Task: estimate the r²SCAN result for K3Cu3Sb2 in No. 166.
Answer: modulus of elasticity in shear 11 GPa and E 28 GPa

Task: estimate the r²SCAN result for Sr3Mg4ON4 in C2/m.
Answer: modulus of elasticity in shear 61 GPa and E 148 GPa